RPBE//r²SCAN+rVV10 predicts that the reaction CaCl2* + pyridine(g) → CaCl2(py)* (py = pyridine) at a top Ca atom (originally bonded to 5 O) on clean (100) surface of CaO (1.37 nm^2 surface supercell) (remark: not checked against measurements; a state may be metastable) has a reaction energy of ligand uptake of -0.18 eV.
HSE06-D3(BJ)//r²SCAN+rVV10 gives the reaction Ga* + F* + HCOOH(g) → Ga(HCOO)* + HF(g) at a top Ga atom (originally bonded to 6 F) on GaF3(01-12) (6-fold coordinated site) (2.01 nm^2 surface supercell) (remark: not checked against measurements; a state may be metastable) a reaction energy of ligand uptake of -1.05 eV.
rev-vdW-DF2//r²SCAN+rVV10 gives the reaction Sc(HCOO)2* + F* + HCOOH(g) → Sc(HCOO)3* + HF(g) at a top Sc atom (originally bonded to 6 F) on ScF3(100) at its sixfold site (1.62 nm² cell) (remark: not checked against measurements; a state may be metastable) a reaction energy of ligand uptake of 0.20 eV.
HSE06-D3(BJ)//r²SCAN+rVV10 predicts that the reaction AlI* + F* + HI(g) → AlI2* + HF(g) at a top Al atom (originally bonded to 6 F) on alpha-AlF3 (01-12), 6-fold coordinated site (1.92 nm^2 surface supercell) (remark: not checked against measurements; a state may be metastable) has a reaction energy of ligand uptake of 0.86 eV.
RPBE//r²SCAN+rVV10 gives the reaction W(CO)2* + CO(g) → W(CO)3* at the added W atom (originally bonded to 4 W) on (110) surface of tungsten with one adatom (1.77 nm^2 surface supercell) (remark: not checked against measurements; a state may be metastable) a reaction energy of ligand uptake of -1.42 eV.
rev-vdW-DF2//r²SCAN+rVV10 gives the reaction La* + Cl* + C2H6(g) → La(C2H5)* + HCl(g) at a top La atom (originally bonded to 8 Cl) on LaCl3(10-10) (1.96 nm^2 surface supercell) (remark: not checked against measurements) a reaction energy of ligand uptake of 2.76 eV.
RPBE//r²SCAN+rVV10 gives the reaction CaH* + F* + SiH4(g) → CaH2* + SiH3F(g) at a top Ca atom (originally bonded to 7 F) on CaF2(111) (1.52 nm^2 surface supercell) (remark: not checked against measurements) a reaction energy of ligand uptake of 1.33 eV.
r²SCAN+rVV10 gives the reaction Mg* + THF(g) → Mg(THF)* at a top Mg atom (originally bonded to 5 F) on MgF2(110) (1.58 nm^2 surface supercell) (remark: not checked against measurements) a reaction energy of ligand uptake of -1.43 eV.
r²SCAN+rVV10 predicts that the reaction Fe* + CH3OH(g) → Fe(OCH3)* + H* (on O) at a top Fe atom (originally bonded to 5 O) on bare α-Fe2O3(01-12) (1.35 nm² cell) (remark: not checked against measurements) has a reaction energy of ligand uptake of -1.30 eV.
RPBE//r²SCAN+rVV10 predicts that the reaction Ga(tfac)2* + F* + Htfac(g) → Ga(tfac)3* + HF(g) (tfac = trifluoroacetylacetonate) at a top Ga atom (originally bonded to 3 F and 2 O) on fluorinated β-Ga2O3 (010) surface with an F coverage of 11.6 nm⁻² (1.37 nm^2 surface supercell) (remark: not checked against measurements; a state may be metastable; crowded by its periodic images; the surface is metastable, as it has a lower form) has a reaction energy of ligand uptake of 0.43 eV.
r²SCAN+rVV10 gives the reaction Zr(C2H5)2* + F* + Zn(C2H5)2(g) → Zr(C2H5)3* + ZnF(C2H5)(g) at a top Zr atom (originally bonded to 6 F) on amorphous form of ZrF4 (1.39 nm^2 surface supercell) (remark: not checked against measurements; one site of one small amorphous model) a reaction energy of ligand uptake of 1.52 eV.
HSE06-D3(BJ)//r²SCAN+rVV10 predicts that the reaction Y* + F* + Hacac(g) → Y(acac)* + HF(g) at the added Y atom (originally bonded to 6 F) on YF3(010) slab with one more YF3 unit (1.66 nm^2 surface supercell) (remark: not checked against measurements) has a reaction energy of ligand uptake of -0.48 eV.
RPBE//r²SCAN+rVV10 predicts that the reaction In(NH2)* + F* + NH3(g) → In(NH2)2* + HF(g) at a top In atom (originally bonded to 3 O and 3 F) on fluorinated (111) surface of cubic bixbyite In2O3, 3.4 F atoms/nm² (1.78 nm^2 surface supercell) (remark: not checked against measurements) has a reaction energy of ligand uptake of 0.86 eV.
r²SCAN+rVV10 gives the reaction Hf(Me2amd)* + F* + H(Me2amd)(g) → Hf(Me2amd)2* + HF(g) (Me2amd = N,N'-dimethylacetamidinate) at a top Hf atom (originally bonded to 6 F; already out on the surface, 6.3 Å from its lattice site) on fluorinated monoclinic HfO2(-111) surface at a F coverage of 18.3 nm⁻² (on a reconstructed surface, cell area 1.31 nm²) (remark: not checked against measurements; includes a rearrangement of the surface; the surface has many rebuilt forms, and lower ones may exist; the surface is metastable, as it has a lower form) a reaction energy of ligand uptake of -0.72 eV.
r²SCAN+rVV10 predicts that the reaction MgCl2(CH3CN)* + CH3CN(g) → MgCl2(CH3CN)2* at a top Mg atom (originally bonded to 5 O) on bare MgO(100) (1.41 nm² cell) (remark: not checked against measurements; a state may be metastable) has a reaction energy of ligand uptake of -0.70 eV.
HSE06-D3(BJ)//r²SCAN+rVV10 gives the reaction Ag* + PMe3(g) → Ag(PMe3)* at a top Ag atom (originally bonded to 4 Cl) on AgCl(100) (1.81 nm^2 surface supercell) (remark: not checked against measurements; the whole slab distorted, so it may not be the real surface) a reaction energy of ligand uptake of -1.48 eV.
HSE06-D3(BJ)//r²SCAN+rVV10 gives the reaction Al* + F* + iPrOH(g) → Al(OiPr)* + HF(g) at a top Al atom (originally bonded to 3 F and 3 O) on fluorinated α-Al2O3(0001) with 10.2 F/nm² (on a reconstructed surface, cell area 1.37 nm²) (remark: not checked against measurements; the surface has many rebuilt forms, and lower ones may exist) a reaction energy of ligand uptake of -0.79 eV.
r²SCAN+rVV10 predicts that the reaction Zn(acac)* + F* + Sn(acac)2(g) → Zn(acac)2* + SnF(acac)(g) at a top Zn atom (originally bonded to 5 F) on ZnF2(101) (1.32 nm² cell) (remark: not checked against measurements; a state may be metastable) has a reaction energy of ligand uptake of -0.45 eV.
RPBE//r²SCAN+rVV10 predicts that the reaction Mn(PEt3)* + PEt3(g) → Mn(PEt3)2* at a top Mn atom (originally bonded to 5 Cl) on MnCl2(10-14) (1.58 nm^2 surface supercell) (remark: not checked against measurements; a state may be metastable) has a reaction energy of ligand uptake of 0.61 eV.
HSE06-D3(BJ)//r²SCAN+rVV10 predicts that the reaction Pb* + F* + HI(g) → PbI* + HF(g) at a top Pb atom (originally bonded to 7 F) on β-PbF2(111) slab (1.35 nm^2 surface supercell) (remark: not checked against measurements; may include a rearrangement of the surface) has a reaction energy of ligand uptake of -0.69 eV.
HSE06-D3(BJ)//r²SCAN+rVV10 predicts that the reaction Hf* + Cl* + CH3COOH(g) → Hf(CH3COO)* + HCl(g) at a top Hf atom (originally bonded to 4 O and 3 Cl) on m-HfO2(-111) chlorinated to 9.2 Cl per nm² (1.31 nm^2 surface supercell) (remark: not checked against measurements; includes the strain of a crowded layer; may include a rearrangement of the surface) has a reaction energy of ligand uptake of -0.73 eV.
ωB97M-V//r²SCAN+rVV10 predicts that the reaction Sn* + NMe3(g) → Sn(NMe3)* at a top Sn atom (originally bonded to 6 F) on SnF4(001) (1.65 nm^2 surface supercell) (remark: not checked against measurements) has a reaction energy of ligand uptake of -1.90 eV.
r²SCAN+rVV10 predicts that the reaction Hf(acnac)2* + F* + Hacnac(g) → Hf(acnac)3* + HF(g) (acnac = 4-iminopent-2-en-2-olate) at a top Hf atom (originally bonded to 6 F) on HfF4(100) (1.52 nm² cell) (remark: not checked against measurements; a state may be metastable) has a reaction energy of ligand uptake of 1.14 eV.
ωB97M-V//r²SCAN+rVV10 gives the reaction Cd(acac)* + F* + Hacac(g) → Cd(acac)2* + HF(g) at a top Cd atom (originally bonded to 7 F) on CdF2(111) (1.50 nm^2 surface supercell) (remark: not checked against measurements) a reaction energy of ligand uptake of 0.04 eV.